First-principles data

[DFT-LDA] monoclinic ordered Hf0.5Ti0.5Ag (space group P2_1/m), 4/4 superlattice: DOS near EF (about ±0.4 eV) = 0.600 states/eV per atom